Calculated properties

Mn3O2(OH)2 (I213)
functional: r2SCAN+U
site magnetic moment (max.): 3.99 μB
saturation magnetization: 0.00 T
energy by which FM order is favored over the best competing order: -89 meV per magnetic atom

HoTi₂Al (R-3m)
functional: r²SCAN
remark: 4f moments left out
site magnetic moment (max.): 0.19 μB
saturation magnetization: 0.00 T
magnitude of the spin polarization at the Fermi level: 0.00 %
energy by which FM order is favored over the best competing order: -7 meV per magnetic atom

Sc₂ZrFe₄Ru₂Sb₃ (I4/mmm)
functional: PBEsol
site magnetic moment (max.): 0.58 μB
saturation magnetization: 0.00 T
magnitude of the spin polarization at the Fermi level: 0.00 %
energy by which FM order is favored over the best competing order: -10 meV per magnetic atom

LiGd₄H₃Br₈ (Pm)
functional: r²SCAN
site magnetic moment (max.): 6.92 μB
saturation magnetization: 0.00 T
energy by which FM order is favored over the best competing order: -23 meV per magnetic atom

LaYCo2C2 (P-4m2)
functional: r²SCAN
site magnetic moment (max.): 1.29 μB
saturation magnetization: 0.00 T
magnitude of the spin polarization at the Fermi level: 0.00 %
energy by which FM order is favored over the best competing order: -74.8 meV per magnetic atom

TiCrPt₆ (P6₃/mmc)
functional: r²SCAN
site magnetic moment (max.): 3.22 μB
saturation magnetization: 0.34 T
magnitude of the spin polarization at the Fermi level: 38 %
energy by which FM order is favored over the best competing order: 55 meV per magnetic atom

VSi₂O₆ (C2/c)
functional: HSE06
remark: the magnetic order is undecided
site magnetic moment (max.): 0.75 μB
saturation magnetization: 0.00 T
energy by which FM order is favored over the best competing order: 0.0 meV per magnetic atom

AlV₂O₄ (I4₁md)
functional: r2SCANh
site magnetic moment (max.): 1.81 μB
saturation magnetization: 0.00 T
energy by which FM order is favored over the best competing order: -229 meV per magnetic atom